{"compound": "tetragonal ZrIr2Li", "space_group": "P4/mmm", "method": "PBEsol", "remark": "without LO-TO splitting", "highest optical phonon frequency at Γ [cm⁻¹]": 471}
{"compound": "NbZr2", "space_group": "P6/mmm", "system": "on the lattice of HfZr2", "method": "r2SCAN", "remark": "without LO-TO splitting", "highest optical phonon frequency at Γ [cm⁻¹]": 149}